Computed values

| compound | symmetry | case | method | average DOS within approximately ±0.4 eV of the Fermi level [states/eV per atom] |
|---|---|---|---|---|
| ordered Hf0.5Ti0.5N | #123 | under +2% of biaxial strain in the (001) plane | PBE | 0.413 |
| Si2CGe | R3m | neutral Ge vacancy, 28-atom cell | r2SCAN | 0.115 |
| ZrMoN2 (zirconium molybdenum nitride) | #187 | neutral N monovacancy, 36-atom cell | PBEsol | 0.319 |
| Zr2CSn MAX phase | - | Si replacing C, 1 in 8 | PW91 | 0.405 |
| intermetallic ZrCo2 | #227 | - | LDA | 1.183 |
| ZrWN2 (zirconium tungsten nitride) | #187 | neutral N monovacancy (next to 3 W and 2 Zr), 32-atom cell | PBEsol | 0.411 |
| TiVSi4 | P21/m | - | r2SCAN | 0.433 |
| pyrite-type RhTe2 | - | - | r2SCAN | 0.617 |